First-principles data

crystal & symmetry & functional & elastic constant C33 [GPa] & elastic constant C44 [GPa] & Poisson's ratio (Hill average) & longitudinal speed of sound in a polycrystal [km/s] & transverse speed of sound in a polycrystal [km/s] & elastic Debye temperature [K] \\
\hline
V$_5$Se$_4$ & I4/m & DFT-r2SCAN & 162.2 & 84.33 & 0.253 & 5.467 & 3.143 & 413.0 \\